{"compound": "tetragonal MgHfBi", "space_group": "I4/mmm", "system": "zirconium-on-hafnium substitution, 1/10 substitution", "method": "DFT (PBEsol)", "density of states within about 0.4 eV of the Fermi energy [states/eV per atom]": 0.445}
{"compound": "orthorhombic Zr4BN2", "space_group": "Cmcm", "method": "DFT-LDA", "density of states within about 0.4 eV of the Fermi energy [states/eV per atom]": 0.452}
{"compound": "K3TaNb2O9", "space_group": "Pm", "system": "N substituting for O (site 3 of 9), 1 in 18", "method": "r2SCAN meta-GGA", "total spin moment per cell [μ_B]": 1, "maximum local spin moment [μ_B]": 0.675}
{"compound": "MgY2Au", "space_group": "P4/mmm", "system": "(110) surface, 12.9 Å film", "method": "DFT (PBEsol)", "surface energy [J m-2]": 1.10}